Compound & Symmetry & Case & Theory & Remark & Result \\
\hline
amorphous In-Ga-Zn oxide (In:Ga:Zn = 1:2:1) & - & Ga atom (bonded to 4 O; 3.78 Å from the defect) at an O vacancy holding one H (charge +1; as H on metal; the missing O was bonded to 2 In, 1 Ga and 1 Zn; nearest metals Zn at 2.0 Å, In at 2.2 Å, In at 2.3 Å, Ga at 2.5 Å and In at 3.3 Å) & r2SCAN & not checked against measurements; a learned potential made the glass; without the cell's charged background, about 0.2 eV higher per unit of positive charge; with the core hole its sign may differ & initial-state Ga 1s binding-energy shift (relative to its element's mean in the defect-free film) -0.44 eV; initial-state Ga 1s binding-energy shift (relative to the same atom without the defect) -0.24 eV \\
amorphous multicomponent oxide with In, Ga and Zn cations in a mole ratio of 1:4:1 & - & In atom (with a share of the trapped electrons; neighbours O at 2.12, 2.14 and 2.15 Å; nearest metal Ga at 2.72 Å; 3.57 Å from the defect) at interstitial H (charge -1; as a hydroxyl; nearest metals Ga at 2.5 Å, Ga at 2.5 Å, Ga at 2.7 Å, Ga at 2.9 Å and Zn at 2.9 Å) & LAK ΔSCF on r²SCAN geometries & not checked against measurements; a learned potential made the glass; metals trap two of the electrons, and in HSE06 such forms are almost never as stable as charge +1; includes a lasting rearrangement of the glass; without the cell's charged background, about 0.2 eV higher per unit of positive charge & core-level In 3d binding-energy shift (relative to its element's mean in the defect-free film) -0.89 eV \\
amorphous Hf0.5Zr0.5O2 on amorphous SiO2 & - & Si atom (bonded to 4 O at 1.58 to 1.70 Å; 2.3 Å from the defect's centre; 0.9 Å into the amorphous SiO2 from the interface) at interstitial H (charge +1; 1.7 Å into the amorphous SiO2 from the interface) in a stack & r²SCAN ΔSCF on HSE06 geometries & atoms' shifts narrowly missed their lab check; one small model of the interface; the frozen core made Si's shifts 12% too large in test molecules & core-level Si 2p binding-energy shift (relative to the same atom without the defect) 1.03 eV \\
diamond cubic Si & Fd-3m & B on Si's site next to interstitial Ni, charge 0, spin 1/2, about Cs symmetry, nucleus: Ni with 1 B at 2.10 Å and 7 Si at 2.44 to 2.77 Å, part of the defect and with the most spin & HSE06 & not checked against measurements & quadrupole coupling eQVzz/h of ⁶¹Ni 79.1 MHz; field-gradient asymmetry η 0.08 \\
polar Pca2₁ HfO$_2$ containing Y on 6.25% of cation sites together with compensating O-site vacancies on 1.56% of O sites & - & film constrained in plane to the (111) net of the polar phase, biaxially strained by +3%, own lowest-energy orientation, alloy modeled by one Hf$_{30}$Y$_2$O$_{63}$ SQS & LDA & not checked against measurements & energy relative to the polar Pca21 film 0.0 meV per formula unit \\
interstitial hydrogen in amorphous indium gallium zinc oxide (In:Ga:Zn = 10:1:1) & - & sample-averaged & DD-PBE0 + transition-state theory with r²SCAN prefactors & a learned potential made the glass; the activation energy is too high, to judge by measurements & log10 of the defect's diffusivity in cm²/s (charge +1, at 100 °C) -19.4; log10 of the defect's diffusivity in cm²/s (charge +1, at 200 °C) -15.6; log10 of the defect's diffusivity in cm²/s (charge +1, at 300 °C) -13.1 \\
cubic diamond (C) & - & Cr substitutional (CrC), charge 0, spin 1, about Td symmetry, nucleus: C with 4 C at 1.52 to 1.55 Å, 3.92 Å from the atom with the most spin, mean of 12 alike & r²SCAN on HSE06 geometries & in a test radical the isotropic part was over 25% off the all-electron value & isotropic ¹³C hyperfine coupling a -0.34 MHz; axial ¹³C hyperfine coupling b (A∥ = a + 2b) 0.27 MHz \\
hydroxyl-covered (0001) face of alpha-Al$_2$O$_3$ with 15.3 bridged OH groups/nm² & - & band of the Al-O stretch of OH bonded to two Al (mixed with the bend of OH bonded to two Al; 2 modes per cell) at the reacting site after the step Ru(dmbd)(CO)3 → Ru(dmbd)(CO)2* + CO (dmbd = 2,3-dimethylbutadiene), 1.4 nm² surface cell & PBEsol & the product may have lower forms & mean length of the stretching bonds 1.826 Å \\
an extra In atom in amorphous Ni60Nb40 & - & relaxed from the largest voids, mean over sites & PBEsol on r²SCAN geometries & the same calculation in r2SCAN missed its lab check; a learned potential made the glass; single hops understate the barrier to diffusion & barrier of the easiest single hop 1.48 eV \\
amorphous InGaO_x (In/Ga = 1/5) & - & O atom (bonded to 3 Ga; 2.77 Å from the defect) at an O vacancy holding one H (charge -1; as H on metal; the missing O was bonded to 3 Ga; nearest metals Ga at 1.7 Å, Ga at 1.8 Å, Ga at 2.2 Å, In at 3.2 Å and Ga at 3.4 Å) & r2SCAN & not checked against measurements; a learned potential made the glass; metals trap two of the electrons, and in HSE06 such forms are almost never as stable as charge +1; without the cell's charged background, about 0.2 eV higher per unit of positive charge; with the core hole its sign may differ & initial-state O 1s binding-energy shift (relative to its element's mean in the defect-free film) 0.34 eV; initial-state O 1s binding-energy shift (relative to the same atom without the defect) 0.17 eV \\
Si2N2O & Cmc21 & vanadium (V, which isn't a vacancy) on Si's site, charge 0, spin 1/2, about C1 symmetry, nucleus: N with 2 Si at 1.71 to 1.72 Å and 1 V at 1.84 Å, 1.84 Å from the atom with the most spin & r²SCAN on HSE06 geometries & in a test radical the isotropic part was over 25% off the all-electron value & isotropic ¹⁴N hyperfine coupling a -5.53 MHz; axial ¹⁴N hyperfine coupling b (A∥ = a + 2b) -1.87 MHz \\
β-Si3N4(10-10) with 4.5 NH2 and 4.5 NH per nm² & - & band of the N-H stretch of hydrogen-bonded NH bonded to two Si (one mode per cell) at the reacting site after the step N-H* + SiMe3(NMe2) → N-SiMe3* + HNMe2, 1.3 nm² cell & rev-vdW-DF2 & the product may have lower forms & mean length of the stretching bonds 1.035 Å \\
amorphous InGaZnO$_4$ with 6.9 OH groups/nm² & - & surface O atom (bonded to H and Ga, and to Mo of the adsorbate; donating an H bond to O; 1.4 Å below the adsorbate-free surface's top heavy atom) beside the adsorbed product of the step O-MoF5* + H2O → O-MoF4(OH)* + HF (earlier: MoF6 binds at O-H and loses F as HF), areal coverage of 0.86 per square nanometer & HSE06 ΔSCF on r²SCAN+rVV10 geometries & its lab check passed, but had no case like this; one small patch, and a learned potential made the glass; the surface is metastable, as it has a lower form; the product may have lower forms & core-level O 1s binding energy (from the vacuum level of the adsorbate-free surface, calibrated to one measured line) 536.91 eV; core-level O 1s binding-energy shift (relative to the substrate's own line) 2.37 eV \\
cation-codoped polar orthorhombic HfO$_2$ containing Sr (3.12% of cation sites) and Ta (6.25% of cation sites) & - & no applied stress, one SQS realization with cell contents Hf$_{29}$Ta$_2$SrO$_{64}$ & r²SCAN+rVV10 & - & effective coordination number of O 3.4; mean bond length of O 2.125 Å \\
Ti–N bond scission by H$_3$PO$_4$(aq) in the TiF$_3$-NH$_2$ cluster model of an oxidized Ti nitride surface & - & pathway with the entering group first bound to the metal, at 1 M etchant with 3 more explicit waters & r²SCAN-D4/SMD//B3LYP-D4 & this method missed its lab check; includes the metal's uptake of water; the metal may hold too few waters & Gibbs energy of the product complex relative to the separated reactants (25 °C) -149.8 kJ/mol \\
Ta self-diffusion along the Σ11 (332)[1-10] symmetric tilt grain boundary in bcc Ta & - & - & r2SCAN & this method missed its lab check & formation energy of the Ta vacancy 1.75 eV; formation energy of the Ta self-interstitial 2.19 eV \\
Mo & Im-3m, no. 229 & Ge substituting for Mo at a ⟨100⟩ edge dislocation, b = ⟨100⟩, ξ ∥ ⟨011⟩, (011) glide plane, defect repeated periodically every 8.9 Å along the line & RPBE on PBEsol geometries & the same calculation in r2SCAN missed its lab check in other metals & binding energy to the dislocation (positive if they attract) 1.45 eV \\
BAs & F-43m, no. 216 & tensile loading in the [210] direction, uniaxial stress state & r2SCAN & not checked against measurements & engineering tensile strain at the peak stress 22.5 % \\
an In dangling bond (backed by two As and one O) near the interface of HfO2 on In-terminated InAs(001) & - & 0.3 Å into the InAs from interface 1, the upper cation-terminated (001) face of InAs against HfO2, total charge +1, reaction: In-H → bare In + H in a nearby bond & HSE06 & one path at one site in one model; the bonds that change differ from those named; an end point may not be fully relaxed; not checked against measurements & energy of the transition state relative to the neutral passivated site alone and a hole at the valence edge of InAs 0.71 eV; energy of the final state relative to the neutral passivated site alone and a hole at the valence edge of InAs 0.38 eV \\
shorted capacitor of polar (Pca21) Hf0.5Zr0.5O2 (001) on Ti-ended TiN(111) and under Au(111) & - & 8 cation planes thick, ordered alloy, rock-salt TiN and fcc Au strained to fit the film, abrupt single-domain model, polarization counted from cubic fluorite, polarized toward the top interface & LDA on r²SCAN+rVV10 geometries & the same calculation in HSE06 missed its lab check; an electrode reconstructed & electron barrier (interface that the polarization points away from) 1.03 eV; electron barrier (interface that the polarization points toward) 3.06 eV; hole barrier (interface that the polarization points away from) 3.05 eV; hole barrier (interface that the polarization points toward) 1.03 eV \\
SiHCl$_3$(ads) → SiHCl$_2$(ads) + Cl(ads) on Si-terminated RhSi(011), MnP structure with axes b < a < c, at an Rh precoverage of 20.2 nm⁻² & - & supercell area of 1.58 nm² & harmonic transition-state theory on rev-vdW-DF2 & this method missed its lab check on clean surfaces' barriers; an adsorbed state may be short-lived; it may split as it lands; the saddle is mainly another motion than the bond's breaking & log10 of the forward rate constant in s⁻¹ (200 °C) 11.3; log10 of the forward rate constant in s⁻¹ (300 °C) 11.5; log10 of the forward rate constant in s⁻¹ (400 °C) 11.7 \\
Si$_{0.5}$Ge$_{0.5}$(100)-2×1 with one Cl saturating the dangling bond of each dimer atom & - & etch step (*Ge)GeCl3 → *GeCl + GeCl2(g) (GeCl2 leaving; once the site has reacted with 2 HCl), Ge with initial-state bonds to Cl at 2.15, 2.15 and 2.16 Å and to Ge at 2.49 Å, 2.15 Å and 2.49 Å bonds cleaving, in a 1.22 nm² cell & RPBE//r²SCAN+rVV10 & not checked against measurements; includes the strain of a crowded layer; may include the relief of strain in an etched pit; one random arrangement of the alloy & reaction energy (to the adsorbed products, before desorption) -0.72 eV \\
surface reaction HCOOH* → CHOH* + O* over Ir(111) in the presence of 1.9 adsorbed acac groups per nm² & - & 1.61 nm² cell, acac: acetylacetonate & rev-vdW-DF2 & this method missed its lab check on clean surfaces' barriers; the clean surface's cell may differ in width & energy of the transition state less that on the clean surface, both relative to the gas 0.00 eV \\
one Mn adatom on a (101) α-cristobalite SiO$_2$ slab with 4.9 F atoms/nm² & - & adsorption only, no surface reaction & rev-vdW-DF2 & the same calculation in r2SCAN+rVV10 missed its lab check & binding energy against the free atom (positive if bound) 0.14 eV \\
reaction Rh(acac)(CO)2* → Rh(CH3C(O)CHC(CH2)O)(CO)2* + H* on Rh(100) & - & acac: acetylacetonate & rev-vdW-DF2 & this method missed its lab check & activation barrier from the adsorbed reactant 0.50 eV; energy of the transition state relative to the gas-phase reactant -3.58 eV \\
the reaction TiCpCl3* → TiCpCl2* + Cl* on Si-terminated C54-TiSi2(111) precovered with 8.8 Cl per nm² & - & 1.36 nm² cell & rev-vdW-DF2 & this method missed its lab check on clean surfaces' barriers; the surface itself rearranges; the layer rearranges into a lower form than its reference; the layer has a lower arrangement that the search missed; counts from the reactant's rearranged layer; the top may be too high, as its layer is in a higher form than the reactant's; the search may have missed a lower arrangement of the layer; may include a further rebuilding of the surface; no saddle, and the path may rise further & energy of the proposed path's top above the adsorbed reactant 1.98 eV \\
N-covered Ni$_2$Al$_3$(10-11) surface with Al termination (atomic N adlayer) & - & supercell area of 1.21 nm² & RPBE//rev-vdW-DF2 & not checked against measurements; lies above a mixture of thinner and denser layers in rev-vdW-DF2 & mean formation energy per adsorbate (6.6 per nm², against N2(g)) -1.16 eV; mean formation energy per adsorbate (8.3 per nm², against N2(g)) -1.03 eV \\
elementary step Mo(C$_6$H$_6$)$_2$* → Mo(C$_6$H$_6$)* + C$_6$H$_6$* on the Si-terminated tetragonal MoSi$_2$(112) slab bearing 15.7 additional Si adatoms per nm² & - & supercell area of 1.65 nm² & RPBE//rev-vdW-DF2 & the search may have missed a lower arrangement of the layer; the layer is metastable; the path may rise further; only an estimate, as no saddle converged & activation barrier from the adsorbed reactant 0.76 eV; energy of the transition state relative to the gas-phase reactant 0.69 eV \\
(10-14)-oriented FeCl$_2$ surface & - & reaction Fe* + 2 Cl* + 2 HI(g) → Fe vacancy + FeI2(g) + 2 HCl(g) at a top Fe atom (originally bonded to 5 Cl), 1.50 nm² supercell & RPBE//r²SCAN+rVV10 & r2SCAN+rVV10 missed its lab check on which materials etch; includes a rearrangement of the surface; its electronic state is in doubt; the vacancy's form may be peculiar to r2SCAN+rVV10 & overall reaction energy per atom removed -0.03 eV \\
baddeleyite-type HfO$_2$ & - & N-Ti pair (NO–TiHf), charge +2, spin 1/2, on the O site with 3 Hf at a mean 2.08 Å, about C1 symmetry, nucleus: Ti with 6 O at 1.92 to 2.26 Å and 1 N at 2.01 Å, part of the defect, 2.01 Å from the atom with the most spin & PBEsol on HSE06 geometries & - & net spin on the atom (in its Voronoi cell) -0.025 electrons \\
the aqueous half-reaction [Cu(CH5N)(H2O)5]²⁺ + e⁻ ⇌ [Cu(CH5N)(H2O)3]⁺ + 2 H2O & - & ligand, in any protonation state: methylamine & r²SCAN-D4/SMD//B3LYP-D4 with no outer waters and a literature proton hydration energy & the same calculation in ωB97M-V/SMD missed its lab check; the method's mean absolute error on like measurements is 0.26 V & standard reduction potential vs SHE 0.26 V \\
Ta3B4 & Immm & - & RPBE & not checked against measurements & Fermi surface area summed over both spins 28.5 Å⁻²; mean Fermi velocity 7.56 ×10⁵ m/s; density of states at the Fermi level 0.265 states/(eV atom) \\